LiHgBiF6 (No. 143) / DFT-HSE06 / calculated Eg 4.72 eV
MgLa2Ag (No. 225) / DFT-HSE06 / C44 28.74 GPa / Poisson's ratio (Voigt–Reuss–Hill average) 0.328
ordered Mg0.8Cd0.2S0.2Se0.8 (No. 44) / DFT-PBEsol / mean atomic volume 25.8 Å³ per atom
PtNiCu6 (No. 123) / DFT-PBEsol / incompressibility 191 GPa